First-principles data

When C₂PbSi (P3m1) is calculated with DFT-PBE (remark: doubtful: it includes the strain energy of another functional's geometry), the formation enthalpy is 0.8 eV atom⁻¹.
When CoCr2O4 (F-43m) is calculated with DFT-PBEsol (remark: doubtful: it includes the strain energy of another functional's geometry), the formation enthalpy is -1.6 eV atom⁻¹. As measured, CoCr2O4 (spinel, Fd-3m) has a formation enthalpy of -1432.2 kJ/mol (298 K).